Si vacancy with added H near the interface of SiO2 on Si(001) (model 2), depth in Si = 2.7 Å, relative to interface 1 | HSE06 hybrid DFT (remark: one site in one model; shallow levels aren't counted) | equilibrium charge state at E_F = E_VBM of Si 0.00 e | q(E_F = E_C), Si -1 e